Calculated properties

Crystal; Symmetry; Case; Theory; Remark; Result; expt.
orthorhombic CoLu; Cmcm; -; DFT (PBEsol); -; mean carrier speed at the Fermi energy 1.798 10⁵ m/s; -
cubic AgAu; Pm-3m; -; SCAN; doubtful; mean carrier speed at the Fermi energy 11.74 10⁵ m/s; -
L12-ordered PtFe3; -; magnetic configuration: parallel; DFT (PBEsol); -; "mean carrier speed at the Fermi energy 3.064 10⁵ m/s; largest local magnetic moment (spin contribution) 2.577 μ_B"; PtFe3 (Cu3Au type, Pm-3m): ordered moment 2.7 μB (for Fe, 4.2 K, atomically ordered)
AsCu3; Pm-3m; -; OFR2; doubtful; mean carrier speed at the Fermi energy 8.994 10⁵ m/s; -